Os4PbB4 [P42/n]
functional: DFT-PBE
energy of formation: 0.07 eV per atom

Na10Ba2O7 [Cm]
functional: DFT-r2SCAN
density: 3.27 g/cm³
energy above competing phases: 48 meV/atom
cohesive energy: 3.43 eV/atom